Computed values

Al3Ga2InRb4 [Imm2] was studied in r²SCAN (remark: doubtful: the gap is so narrow that the bands may be inverted), where its CBM effective mass equals 0.21 m0.

A two-dimensional structure of PtS4Se2Sn2 [Cm] (layer count 2) was studied in rVV10, where its CBM effective mass equals 1.12 m0.

Within PBEsol, Al4In2PSb5 [Aem2] is found to have a CBM effective mass of 0.08 m0.

B2NP [P-4m2] was studied in LDA (remark: doubtful), where its CBM effective mass equals 0.33 m0.